Computed values

compound  space group  system  method  remark  result
orthorhombic Ag₂Cu₄Pt  Imm2  +2.4% uniaxial deformation along [100]  EAM (force field)  doubtful: it relaxed to a cell whose proportions differ from the given one's by over 8%  volume 14 Å3/atom
rhombohedral Ta₅C₃P₂  R-3m  -  PET-OMAD-S (machine-learned potential)  without LO-TO splitting  top zone-centre optical mode 646 cm^-1
orthorhombic ZrVW  Imma  +2.4% strain along the [001] axis, no transverse cell relaxation  r2SCAN meta-GGA  -  average distance from each atom to its closest neighbor 2.804 angstrom; min. V–1NN distance 2.663 angstrom; longest V–X distance (X = first-shell neighbor) 2.676 angstrom
tetragonal HfSnS₄  P-4m2  -  PET-OMat-S (machine-learned potential)  -  G_VRH 25.70 GPa; VRH Young's modulus 63.41 GPa; elastic modulus C11 82.50 GPa; elastic modulus C12 12.52 GPa; elastic modulus C13 26.73 GPa; elastic modulus C33 61.00 GPa